At the transition-state theory on optB88-vdW//r2SCAN+rVV10 level, the reaction [C4H9O3P]H* + MoCl5 → [C4H9O3P]MoCl4* + HCl at a full inhibitor layer of butylphosphonic acid (bound by BuPO3H2 → PC4H10O3* + ½ H2; 5.9 per nm²) on bare Mo(110) (1.54 nm² cell, gas at 10 Pa) (remark: not checked against measurements; each molecule is taken to wait as the bound ion; from a constrained structure, not a true saddle; with estimated vibrations) shows a log10 γ (γ = reaction probability per collision) at 400 °C of -31.3. According to transition-state theory on r2SCAN+rVV10, the reaction RuO4 → RuO4* (between the inhibitors) at a full inhibitor layer of acetylacetone (enol) (bound by Hacac → C5H7O2* + ½ H2; 3.4 per nm²) on clean TiN(100) surface (surface cell area 1.78 nm², p = 10 Pa) (remark: not checked against measurements; each molecule is taken to wait as the bound ion; from a constrained structure, not a true saddle; the top may be a constrained point on the way into the layer; with estimated vibrations) has a log10 γ (γ = reaction probability per collision) at 250 °C of 0.0.